HLE17 run on YHSe2 [P21/m] finished: electron effective mass = 1.67 mₑ
PBEsol+DMFT run on Ba2CaFeSe6 [C2/m] finished: max. long-lived d moment (PM state) = 3.882 Bohr magnetons, maximum short-time (τ = 0) d-shell moment = 3.957 Bohr magnetons
HSEsol run on CoPtAl2 [P21] finished: volume per atom = 13.3 Å³/atom
r2SCAN0 run on Ca4IrO6 [R-3c], Sr_Ca (8-fold site), 1 out of 16 finished: computed largest energy gap near the Fermi level = 2.478 eV, computed highest occupied to lowest unoccupied eigenvalue gap = 2.215 eV, cell spin magnetic moment = 4 Bohr magnetons, max. atomic spin moment m_s = 0.603 Bohr magnetons
HSE06 run on Sc4N2Se3 [C2/m], neutral Sc vacancy (3-fold site), 27-atom cell finished: computed highest occupied to lowest unoccupied eigenvalue gap = 0.550 eV, cell spin magnetic moment = 3 Bohr magnetons, max. atomic spin moment m_s = 0.544 Bohr magnetons
LDA run on ordered CdSe0.5Te0.5(110) slab [Pmc21], 11.5 Å thick film (remark: doubtful: it includes the strain energy of another functional's geometry) finished: γ_surf = 0.34 J/m^2
HSE06 run on Ni4CuAl5(101) slab [P4/mmm], 8.5 Å thick film finished: density of states N(E) averaged over approximately E_F ± 0.2 eV = 0.357 states/eV per atom
HSE06 run on CaZnSbH [P3m1], neutral Zn_Ca, 36-atom supercell, referenced to the pure elements (remark: doubtful: it includes the strain energy of another functional's geometry) finished: E_f = 3.44 eV